Computed values

reaction Ru(CH2CHCHCH2)(PhEt)* + O* → Ru(PhEt)* + CH2CHCHCH2O* on Ru(0001) precovered with 7.5 O per nm², 1.59 nm² cell, PhEt: ethylbenzene; rev-vdW-DF2 (remark: this method missed its lab check on clean surfaces' barriers; an adsorbate's ring lies on the surface, and has nearly left its metal; an adsorbed state may be short-lived; the barrier may be far too high, as the path may not begin at the reactant's lowest pose; only an estimate, as no saddle converged); ΔE‡ from the separately adsorbed reactants: 2.05 eV
surface reaction AlH(CH₃)₂Cl* + RuCl(CO)₃* ⟶ Al(CH₃)₂Cl* + RuHCl(CO)₃* on the Al/Ru-terminated RuAl(110) slab; RPBE//rev-vdW-DF2 (remark: the path's real top is probably higher; only an estimate, as no saddle converged); ΔE‡ from the separately adsorbed reactants: 1.21 eV
conversion of surface-bound cyclo[C(CHCH₃)CH(O)CHCHCH] to cyclo[C(CHCH₂)CH(O)CHCHCH] by O adatoms, with OH* as co-product, on Rh(100); rev-vdW-DF2 (remark: this method missed its lab check); ΔE‡ from the separately adsorbed reactants: 1.03 eV